Calculated properties

With PET-OMAD-S (machine-learned potential), we obtain for WNbCSi (space group R3m) a volume of 13.3 Å³ per atom.
Calculations on hexagonal GeMgSb2Zn (space group P-6m2) (under an applied pressure of 1.5 GPa) with WC yield a volume of 25.7 Å³ per atom.
With hybrid DFT (HSE06), we obtain for orthorhombic Mg2S3Sn (space group Immm) a calculated smallest direct gap of 1.566 eV.
Calculations on monoclinic Al2InLuO6 (space group Cm) with DFT-PBEsol yield a density of 6.093 g/cm³, a mean distance to the nearest neighbour of 1.845 Å, a lattice constant a of 12.86 Å, a lattice constant b of 3.200 Å, a lattice constant c of 5.933 Å and a β of the conventional cell of 100.9 °.